First-principles data

(111)-oriented CoSi2 with a bare surface ending in the atomic planes Si, Co, Si, surface Co atom (bonded to H and 7 Si; 0.6 Å below the adsorbate-free surface's top heavy atom) beside reacted SiH3(NiPr2) (split into C6H16NSi (on Co and Si) and H (on Co and Si)), adsorbed at a surface density of 0.91 × 10¹⁴ per cm² by RPBE ΔSCF on r²SCAN+rVV10 geometries (remark: its lab check passed, but had no case like this; other products may be lower) → binding energy offset of the cobalt 2p3/2 photoemission peak from the substrate's own peak -0.07 eV
bare Co(0001) slab, surface Co atom (bonded to 9 Co, and to F of the adsorbate; level with the adsorbate-free surface's top heavy atom; one of 6 alike) beside reacted ClF3 (split into Cl (on Co) and 3 × F (on Co)), adsorbed at a surface density of 1.19 × 10¹⁴ per cm² by PBEsol ΔSCF on r²SCAN+rVV10 geometries (remark: its lab check passed, but had no case like this; other products may be lower; about the mean of a spin-split line) → binding energy offset of the cobalt 2p3/2 photoemission peak from the substrate's own peak -0.17 eV